DFT results

Ru6NiCo (space group Cmmm) was studied in PET-OMat-S (machine-learned potential), where its lowest optical-branch frequency at the BZ center (negative for an imaginary mode) equals -213.3 cm⁻¹.

Within PET-OMat-S (machine-learned potential), ZnMgCo4Hf2 (space group Amm2) is found to have a lowest optical-branch frequency at the BZ center (negative for an imaginary mode) of 107.9 cm⁻¹.

TiHfN2H2 (space group P4mm) was studied in GGA-PBEsol, where its lowest optical-branch frequency at the BZ center (negative for an imaginary mode) equals -339.4 cm⁻¹.

Within SevenNet-0 (machine-learned potential), RhSrH6 (space group R-3m) is found to have a lowest optical-branch frequency at the BZ center (negative for an imaginary mode) of -350.6 cm⁻¹.